First-principles data

With LAK on r2SCAN geometries, we obtain for an In atom (bonded to 6 O; 3.54 Å from the defect) at an O vacancy (charge 0; the missing O was bonded to 2 In, 1 Ga and 1 Zn; nearest metals In at 1.4 Å, Ga at 1.7 Å, In at 2.5 Å, Zn at 2.6 Å and In at 3.5 Å) in amorphous In-Ga-Zn oxide (In:Ga:Zn = 10:1:1) (remark: such values missed their lab check, which had only other elements; a learned potential made the glass) a ¹¹⁵In C_Q of -147 MHz.
With LAK on r2SCAN geometries, we obtain for an In atom (with a share of the trapped electrons; neighbours O at 2.11, 2.23, 2.23, 2.28 and 2.42 Å; nearest metal In at 3.22 Å; 1.95 Å from the defect) at an O vacancy (charge 0; the missing O was bonded to 4 In; nearest metals In at 1.8 Å, In at 1.9 Å, In at 2.2 Å, In at 2.9 Å and In at 3.5 Å) in In2O3 (amorphous) (remark: such values missed their lab check, which had only other elements; a learned potential made the glass; it may ionize in a larger cell) a ¹¹⁵In C_Q of 78 MHz and an EFG asymmetry parameter η of 0.35.
With LAK on r2SCAN geometries, we obtain for an In atom (neighbours O at 2.09, 2.14, 2.21, 2.24 and 2.28 Å; H at 1.84 Å; nearest metal Ga at 3.09 Å; 1.84 Å from the defect) at an O vacancy holding two H (charge 0; as two H on metals; the missing O was bonded to 3 In and 1 Ga; nearest metals In at 2.1 Å, Ga at 2.2 Å, In at 2.3 Å, In at 2.4 Å and In at 3.3 Å) in amorphous ternary oxide containing indium and gallium in a mole ratio of 3 to 1 (remark: such values missed their lab check, which had only other elements; a learned potential made the glass) a ¹¹⁵In C_Q of -138 MHz and an EFG asymmetry parameter η of 0.39.
Calculations on an In atom (with a share of the trapped electrons; neighbours O at 2.16, 2.19, 2.20 and 2.30 Å; nearest metal In at 2.77 Å; 4.82 Å from the defect) at interstitial H (charge -1; as a hydroxyl; nearest metals In at 2.4 Å, In at 2.5 Å, In at 2.5 Å, In at 2.6 Å and Ga at 3.0 Å) in amorphous ternary oxide containing indium and gallium in a mole ratio of 2 to 1 with HSE06 on r2SCAN geometries (remark: such values missed their lab check, which had only other elements; a learned potential made the glass; metals trap two of the electrons, and in HSE06 such forms are almost never as stable as charge +1; includes a lasting rearrangement of the glass) yield a ¹¹⁵In C_Q of 128 MHz and an EFG asymmetry parameter η of 0.21.